Compound; Space group; System; Method; Remark; Result
gas-phase WSCl2 fragmenting into WSCl and atomic chlorine; -; -; B2GP-PLYP-D3(BJ)//ωB97X-D3(BJ); "not checked against measurements; a ground state's spin is unsure"; bond dissociation energy D_0 4.64 eV
α-In2Se3-type Ga2S3 monolayer; -; at -4% biaxial strain, uniform polarization reversal at fixed lattice, starting with the fourfold metal below and sixfold above, s is the path length over all atoms; r2SCAN+rVV10; not checked against measurements; height of the middle anion above the metals' mean at s = 2.17 Å 0.00 Å
monoclinic Ga2O3; -; Y_Ga defect, octahedral Ga site, neutral, 1e20 defects/cm³, averaged over directions; r2SCAN + T-matrix and Boltzmann transport; this method missed its lab check; "κ_ph at 300 K for a 20 nm phonon-boundary scattering length 5.46 W m⁻¹ K⁻¹; κ_ph at 300 K for a 100 nm phonon-boundary scattering length 8.41 W m⁻¹ K⁻¹; κ_ph at 300 K for a 1000 nm phonon-boundary scattering length 12.4 W m⁻¹ K⁻¹"
amorphous indium gallium zinc oxide with an atomic ratio of In:Ga:Zn = 1:3:2; -; "Ga atom (bonded to 4 O; 2.38 Å from the defect) at an O vacancy (charge +2; the missing O was bonded to 2 In and 1 Ga; nearest metals Ga at 2.0 Å, Ga at 2.4 Å, In at 2.4 Å, In at 3.0 Å and Ga at 3.0 Å)"; r2SCAN; "such values missed their lab check; a learned potential made the glass; includes a lasting rearrangement of the glass"; "NQCC C_Q for Ga-71 20.5 MHz; quadrupole asymmetry parameter η 0.42"
O interstitial defect in a low-density amorphous InGaZnO4 network (5.53 g cm⁻³); -; at a site where it rests at charge 0 as a peroxide ion, with O bonded to Zn at 1.89 Å, In at 2.10 Å, and O bonded to Ga at 1.88 Å, Zn at 2.13 Å, Fermi level at the conduction band minimum, against ½O2; HSE06 (relaxed in HSE06); "a learned potential made the glass; not checked against measurements, and a related check on crystals missed; one site in one model; includes a lasting rearrangement of the glass"; "E^f (q = -1) 0.53 eV; E^f (q = -2) -0.68 eV"
gas-phase dissociation Rh(acac)(C2H4)⁺ → Rh(C2H4) + acac⁺ (rearranged); -; acac: acetylacetonato; ωB97M-V//ωB97X-D3(BJ); not checked against measurements; reaction energy for dissociation at 0 K 4.64 eV
CH3C(C)CH adsorbed on Al-terminated Al3Ti(110); -; -; rev-vdW-DF2; -; "shortest interfacial C–Al bond, adsorbate C to surface Al 1.97 angstrom; shortest interfacial C–Ti bond, adsorbate C to surface Ti 2.21 angstrom; maximum C-C bond length within the adsorbate 1.51 angstrom; length of the longest C-H bond within the adsorbed species 1.11 angstrom"
hydroxylated monoclinic ZrO2 (-111) surface with a bridging OH density of 4.5 nm⁻²; -; reaction O-H* + RuCpEt(CO)2 → O-Ru(C5H5)(CO)2* + C2H6 (RuCpEt(CO)2 = dicarbonyl(cyclopentadienyl)(ethyl)ruthenium), 1.33 nm² cell; r2SCAN+rVV10; "this method missed its lab check on barriers; the saddle may be that of another motion"; "activation barrier relative to the adsorbed state 1.80 eV; energy of the transition state with respect to the separated reactants 0.84 eV"
an extra Cu atom in organosilicate glass (SiCOH) with one methyl group to three Si; -; charge +1, Fermi level at mid-gap, mean over cells' lowest sites; r2SCAN; "not checked against measurements; the glass is a bond-switching model"; "formation energy with μ_Cu = E(bulk Cu) 2.24 eV; E_sol (ref. free Cu atom) -1.66 eV"
polar orthorhombic (Pca21) HfO2 with Y on 12.5% of the cation sites and F on 6.25% of the anion sites; -; stress-free, one quasi-random Hf28Y4O60F4 cell, uniform polarization reversal with the polar and spacer layers swapping roles; PBEsol; "not checked against measurements; another path to the same state is lower"; ferroelectric switching energy barrier 111.0 meV per formula unit
hydroxylated α-cristobalite SiO2(101) with 4.9 single silanols per nm²; -; "reaction O-SiHCl2* + NH3 → O-SiHCl(NH2)* + HCl (co-reactant's ligand exchange; following O-H* + SiHCl3 → O-SiHCl2* + HCl; the grafted Si is bonded to one O of the surface), 1.63 nm² cell"; transition-state theory on ωB97M-V//r2SCAN+rVV10; "r2SCAN+rVV10 missed its lab check on barriers; the products lie above the transition state"; "base-10 logarithm of the per-site rate (s⁻¹, per free site) of barrier crossing from the gas at 1 Torr and 100 °C 1.6; base-10 logarithm of the per-site rate (s⁻¹, per free site) of barrier crossing from the gas at 1 Torr and 200 °C 1.4; base-10 logarithm of the per-site rate (s⁻¹, per free site) of barrier crossing from the gas at 1 Torr and 300 °C 1.3; base-10 logarithm of the per-site rate (s⁻¹, per free site) of barrier crossing from the gas at 1 Torr and 400 °C 1.3; log10(k/s⁻¹) from the adsorbed state at 100 °C 5.5; log10(k/s⁻¹) from the adsorbed state at 200 °C 6.9"
shorted MIM capacitor with a wurtzite Al0.67Sc0.33N(0001) dielectric and Pt(111) electrodes; -; 8 cation planes thick, ordered alloy with zigzag chains of the rarer cation, at +1% biaxial strain, fcc Pt strained to fit the film, abrupt single-domain model; HSE06 band edges on the r2SCAN+rVV10 line-up; this method missed its lab check; "φ_Bn at the interface where P points from the electrode into the film 2.07 eV; electron Schottky barrier height with polarization pointing toward the interface 2.27 eV; depth of the valence-band maximum below the electrode Fermi level (P away from the interface) 1.88 eV; hole Schottky barrier height with polarization pointing toward the interface 1.68 eV"
SiMe3(NMe2) adsorbed on Ru(0001), with a quarter layer of O in hcp hollows (2×2); -; coverage 0.99 per nm², intact; r2SCAN+rVV10; -; "energy cost of deforming the surface to its adsorbed geometry 0.11 eV; distortion energy of the adsorbate, E_dist,ads 0.20 eV; adsorbate-surface interaction energy E_int at the adsorbed geometry -1.51 eV; nonlocal dispersion contribution to the adsorption energy -0.75 eV"
W(110) with a (2×1) overlayer of 0.5 ML O in threefold hollow sites; -; tetrakis(dimethylamido)hafnium adsorbed, 1.13 nm² cell, gas at 10 Pa; transition-state theory on optB88-vdW//r2SCAN+rVV10; "not checked against measurements; the adsorbed molecule has a nearly broken bond"; log10(equilibrium coverage) of the molecularly adsorbed species at 250 °C, as a fraction of sites and with reactions neglected 0.0
Ag_3 on TiN(111) with the next N plane completely substituted by NH groups; -; lowest form found, unreacted with the surface; RPBE; "the same calculation in r2SCAN+rVV10 missed its lab check; an idealized termination"; "energy per atom to break the cluster up completely into isolated adatoms on the surface 0.62 eV; E_(N−1) + E_1 − E_N (adsorbed clusters and isolated adatom) 0.84 eV; E/atom above the bulk metal 1.07 eV; E_b/n relative to isolated gas-phase atoms (positive = bound) 0.95 eV"
TiF3/C54-TiSi2(111) (Si-terminated); -; -; optB88-vdW//rev-vdW-DF2; the same calculation in rev-vdW-DF2 missed its lab check; "binding energy to the surface (negative if bound) -1.79 eV; formation energy (reference species: Ti(s), HF(g), H2(g)) -5.25 eV"
an isolated pair of neutral Se and In atoms; -; lowest electronic state found, relative to the separate atoms; scalar-relativistic CCSD(T); not checked against measurements; "V(r = 1 Å) 188.3 eV; V(r = 1.1 Å) 118.0 eV; V(r = 1.2 Å) 75.28 eV; V(r = 1.3 Å) 48.50 eV; V(r = 1.4 Å) 31.13 eV; V(r = 1.5 Å) 19.57 eV"
dissociation of adsorbed acac into adsorbed CH3C(O)CC(CH3)O and H on Mo(110); -; acac: acetylacetonate; RPBE//rev-vdW-DF2; not checked against measurements; energy change of the surface reaction, each species adsorbed on its own -0.58 eV
gaseous InClI⁺; -; cation of: chloroiodoindium; ωB97M-V//ωB97X-D3(BJ); -; multiplicity of the electronic ground state 1
Cu; Fm-3m, no. 225; brittle cleavage along a (111) sheet of Ni solutes occupying Cu lattice sites, 4.52 Ni per nm² or 1 per 4 primitive cells of the plane, neutral cell, cut between atomic planes 2.06 Å apart; PBEsol on rescaled r2SCAN geometries; the same calculation in r2SCAN missed its lab check; "change in relaxed ideal work of fracture per Ni atom (energy at the new surface minus that in the bulk, negative if embrittling) 0.26 eV; relative change in relaxed work of separation with respect to the pure crystal 5.8 %"
La-doped layered hexagonal Al0.75Sc0.25N (8.33% of cation sites, layers held flat); -; clamped to the wurtzite phase's (0001) plane at +1% biaxial strain, one quasi-random Al32Sc12La4N48 cell; LDA; not checked against measurements; film energy relative to the wurtzite-type film 239.5 meV per formula unit
antipolar Pbca phase of Hf0.5Zr0.5O2 with Ca and W substituted on 6.25% and 6.25% of the cation sites, respectively; -; stress-free, one quasi-random Hf14Zr14Ca2W2O64 cell; HSE06 on r2SCAN+rVV10 geometries; not checked against measurements; calculated E_g (counting any defect levels) 4.0 eV
zinc-blende InP; F-43m, no. 216; Bi_P defect, neutral, 1e20 defects/cm³; HSE06 (partly with r2SCAN force constants) + T-matrix and Boltzmann transport; the same calculation in r2SCAN missed its lab check; "mean phonon-defect scattering rate at 0.5 THz (force-constant perturbation only) 0.011 ns⁻¹; mean phonon-defect scattering rate at 1 THz (force-constant perturbation only) 0.30 ns⁻¹; mean phonon-defect scattering rate at 1.5 THz (force-constant perturbation only) 8.7 ns⁻¹; mean phonon-defect scattering rate at 2 THz (force-constant perturbation only) 49 ns⁻¹; mean phonon-defect scattering rate at 3 THz (force-constant perturbation only) 30 ns⁻¹"
gas-phase addition of H2 to rhodium mono(acetylacetonate) producing RhH2(acac); -; acac: acetylacetonate; PW6B95-D3(BJ)//ωB97X-D3(BJ); "the same calculation in ωB97M-V missed its lab check on activation energies; a ground state's spin is unsure"; relative enthalpy of the triplet transition state for step 2 of 2 at 298 K (separated reactants = 0) -18.6 kJ/mol
c-BN; -; Si_N defect, charge -1, no free-carrier scattering, 1e20 defects/cm³; PBEsol (partly with r2SCAN force constants) + T-matrix and Boltzmann transport; "the same calculation in r2SCAN missed its lab check on dopants that give free carriers; the defect's scattering is probably a little low"; "⟨τ_ph-def⁻¹⟩ at 3 THz 0.083 ns⁻¹; ⟨τ_ph-def⁻¹⟩ at 4 THz 0.28 ns⁻¹; ⟨τ_ph-def⁻¹⟩ at 6 THz 1.7 ns⁻¹; ⟨τ_ph-def⁻¹⟩ at 8 THz 8.3 ns⁻¹; ⟨τ_ph-def⁻¹⟩ at 12 THz 190 ns⁻¹; ⟨τ_ph-def⁻¹⟩ at 16 THz 150 ns⁻¹"
the gas-phase ion-pair formation e⁻ + nPr → C2H5⁺ + CH2⁻ + e⁻; -; parent molecule: propyl radical; B2GP-PLYP-D3(BJ)//ωB97X-D3(BJ); not checked against measurements; thermochemical onset at 0 K 11.65 eV
Hg-doped Σ9 (221)[1-10] symmetric tilt grain boundary of fcc Al; -; one solute atom per 0.96 nm²; r2SCAN; this method missed its lab check; lowest segregation energy, referenced to a substitutional site in bulk Al (negative values favour segregation) -0.49 eV
Al–F scission step Al(N(CH3)2)F(a) → Al(N(CH3)2)(a) + F(a) on the γ-TiAl(110) slab with Al termination; -; -; RPBE//rev-vdW-DF2; -; intrinsic activation energy of the surface step, from the adsorbed reactant 1.00 eV
Ni at the Σ11 (113)[1-10] symmetric tilt grain boundary in fcc Rh; -; substituting for Rh, 2.78 solute atoms per nm²; r2SCAN + Landauer transport; "this method missed its lab check on pure metals' clean boundaries; what a magnetic solute adds depends strongly on the functional; the functionals differ on the solute's moment; may not be converged"; "spin-up channel area-specific resistance 0.541 fΩ m²; specific resistance of the spin-down channel 0.436 fΩ m²"
β-ZrF4(100) plus one ZrF4 formula unit; -; ligand transfer F* + SiHCl(CH3)2 → Cl* + SiHF(CH3)2, which hands Cl to the added Zr atom (originally bonded to 6 F), 1.54 nm² cell; ωB97M-V//r2SCAN+rVV10; "r2SCAN+rVV10 missed its lab check on barriers; a lower path may exist"; "E_a from the adsorbed state 0.66 eV; E_TS − E_separated reactants -0.02 eV; reverse activation barrier relative to the adsorbed products 0.90 eV; max_(i<j) (E_j − E_i) along the reaction path, including desorption 0.83 eV"
the reaction Ta(CH3C(CH2)(CH3)N)(N(CH3)2)3* → Ta(N(CH3)2)3* + CH3C(CH2)(CH3)N* on Al-terminated Al3Ta(110); -; -; optB88-vdW//rev-vdW-DF2; the same calculation in rev-vdW-DF2 missed its lab check; intrinsic activation energy of the surface step, from the adsorbed reactant 2.17 eV
gas-phase silylation Ir(CH2CHCHCH2)Cp + SiH4 → Ir(CH2CHCHCH2)(SiH3) + CpH; -; -; ωB97M-V//ωB97X-D3(BJ); -; "Eckart tunnelling factor κ at 100 °C for the highest TS 1; Eckart tunnelling factor κ at 200 °C for the highest TS 1; Eckart tunnelling factor κ at 300 °C for the highest TS 1; Eckart tunnelling factor κ at 400 °C for the highest TS 1"